First-principles data

compound; space group; theory; result
monoclinic La5Co4; C2/m; r2SCAN meta-GGA; C46 2.7 GPa
monoclinic Mn2Pd8Sn; C2/m; r2SCAN meta-GGA; C46 -0.3 GPa
triclinic C7H5ClN2O2; P-1; r2SCAN+rVV10; "C24 0.6 GPa; C25 -3.1 GPa; C26 -2.0 GPa; C34 4.8 GPa; C35 7.0 GPa; C36 2.2 GPa"
tetragonal Ba2CuIrO6; I4/m; r2SCAN meta-GGA; C16 3.2 GPa